{"formula": "Hf4O4TeS3", "sg": "Pmm2", "xc": "rev-vdW-DF2", "conduction-band effective mass [m_e]": 0.36}
{"formula": "C24H14N2O2S2", "sg": "P21/c", "xc": "HSE06+D3", "remark": "doubtful", "conduction-band effective mass [m_e]": 4.46}
{"formula": "C14H10P4", "sg": "P-1", "xc": "r2SCAN+D4", "conduction-band effective mass [m_e]": 1.09}
{"formula": "Cs2NaTa3O9", "sg": "P-3m1", "xc": "r2SCAN", "conduction-band effective mass [m_e]": 0.41}
{"formula": "Cd3Be2Se2Te3", "sg": "R3m", "xc": "r2SCAN", "conduction-band effective mass [m_e]": 0.15}
{"formula": "Ga3Al3S6TeSe2", "sg": "Cm", "xc": "HSE06", "conduction-band effective mass [m_e]": 0.27}
{"formula": "AlLu2TaO7", "sg": "Cmcm", "xc": "r2SCAN", "conduction-band effective mass [m_e]": 0.39}
{"formula": "Al3InAs2P2", "sg": "P3m1", "case": "ε_[11-20] = -0.5%, uniaxial", "xc": "OFR2", "remark": "doubtful", "conduction-band effective mass [m_e]": 0.37}